Computed values

WC gives AlGe2InLa (P3m1, #156) a formation energy of -0.4 eV atom⁻¹.

WC predicts that Ba2NO3Ta (Cmcm, #63) (remark: doubtful: it includes the strain energy of another functional's geometry) has a formation energy of -2.7 eV atom⁻¹.

GGA-PBEsol gives Lu2O6ScY (P1, #1) a formation energy of -3.6 eV atom⁻¹.

HSE gives Pt2RhTa3 (P4/mmm, #123) (remark: doubtful: it includes the strain energy of another functional's geometry) a formation energy of -0.7 eV atom⁻¹.

TM predicts that Al3NbPt2 (P4/mmm, #123) has a formation energy of -0.7 eV atom⁻¹.

rev-vdW-DF2 gives Hg4PbSe4Te (I-4m2, #119) (remark: doubtful: it includes the strain energy of another functional's geometry) a formation energy of -0.1 eV atom⁻¹.

RPA@r²SCAN gives MnNb2Ta (Immm, #71) a formation energy of -0.1 eV atom⁻¹.

rVV10 predicts that Ga3Hg3I3Se2Te (P31m, #157) has a formation energy of -0.4 eV atom⁻¹.

MS1 predicts that AlCaIn5 (P4/mmm, #123) (remark: doubtful: it includes the strain energy of another functional's geometry) has a formation energy of -0.2 eV atom⁻¹.

OFR2 gives HfIn2Sn (I-4m2) a formation energy of -0.1 eV atom⁻¹.

vdW-DF-C09 predicts that Mo3PtRh2 (P3m1, #156) (remark: doubtful: it includes the strain energy of another functional's geometry) has a formation energy of 0.0 eV atom⁻¹.

r²SCAN gives AcHgO6I (P312) a formation energy of -1.4 eV atom⁻¹.

r²SCAN+SOC gives Au4CaLa (Imm2, #44) a formation energy of -0.8 eV atom⁻¹.

DFT-LDA gives IrNbTa2 (Ama2, #40) a formation energy of -0.5 eV atom⁻¹.

GGA-PBEsol gives Br6CaCs2Sr (Fm-3m, #225) a formation energy of -2.1 eV atom⁻¹.

r²SCAN predicts that Zr2WRh (P4/mmm) has a formation energy of -0.4 eV atom⁻¹.

r²SCAN+D3(BJ) predicts that CaMg2NP (P4/mmm, #123) has a formation energy of -1.0 eV atom⁻¹.

r²SCAN predicts that Bi2Cs2MgSr (P-4m2, #115) has a formation energy of -0.7 eV atom⁻¹.

DFT-LDA predicts that AuMgPtSc (F-43m, #216) has a formation energy of -0.9 eV atom⁻¹.

GGA-PBEsol predicts that I5PRb2 (I4mm, #107) has a formation energy of -1.0 eV atom⁻¹.

GGA-PBEsol predicts that Al4RuZr5 (P4/mmm, #123) has a formation energy of -0.4 eV atom⁻¹.

r²SCAN predicts that GePb3 (I-42d, #122) has a formation energy of 0.2 eV atom⁻¹.

SevenNet-l3i5 (machine-learned potential) gives BrILi4O (I4mm, #107) (remark: doubtful: it relaxed to a cell whose proportions differ from the given one's by over 8%) a formation energy of -1.6 eV atom⁻¹.

HSE gives AlMg3Ti4 (P4/mmm, #123) a formation energy of 0.1 eV atom⁻¹.